Simulation summary

Formula	Symmetry	Theory	Remark	Mean electron mass [electron masses]
K2Al2Se3Te	C2	rMGGAC	-	0.32
Cs₂Na₂MgZnO₄	C2	r2SCAN+D3(BJ)-ATM	-	0.35
Na₄ZnP₂	R3̄m	SCAN	-	0.23
ZnGa₂Se₃S	Cm	r²SCAN	-	0.17
BeAl2Te4	I-4	LDA	doubtful	1.53
SrLaPSe	R3m	GGA-PBEsol	-	0.35
AgAl₂Se₃I	Cm	OFR2	-	0.21
CaBi₂S₄	R3̄m	HSE06+D3(BJ)	-	0.29